{"compound": "Fe2NiO6Si", "space_group": "C2/m", "method": "r2SCAN+U", "average volume per atom [Å³ per atom]": 10}
{"compound": "IrMn2Pt (101) surface", "space_group": "P4/mmm", "method": "r²SCAN", "WF [eV]": 4.4}
{"compound": "O6TiVZr", "space_group": "C2", "method": "r2SCAN+U", "maximum local magnetic moment [Bohr magnetons]": 0.78, "μ_0M_s [T]": 0.12, "energy of the lowest non-ferromagnetic order relative to the ferromagnetic state [meV per magnetic atom]": 2}
{"compound": "BaI8Na6 (110) surface", "space_group": "Fm-3m", "method": "r²SCAN", "surface energy per unit area [J/m²]": 0.3}
{"compound": "AcThPaO6", "space_group": "Imm2", "method": "r²SCAN", "average volume per atom [Å³ per atom]": 15}
{"compound": "Co2CuPd3Zn6 (01-14) surface", "space_group": "P-3m1", "method": "PBEsol", "WF [eV]": 4.8}
{"compound": "GeSi2Te5", "space_group": "P21/c", "method": "HSE06+D3", "calculated energy band gap [eV]": 0.8}
{"compound": "CCaTaW", "space_group": "Amm2", "method": "r²SCAN", "magnetic moment per atom [μ_B/atom]": 0.0}